Calculations on monoclinic AlSbO₄ (aluminum antimonate) [P2₁/c] with DFT (PBE) yield a heat of formation of -2.02 eV per atom.

With DFT (PBEsol), we obtain for tetragonal VCrPt₂ [P4/mmm] a cell volume per atom of 13.7 Å³/atom.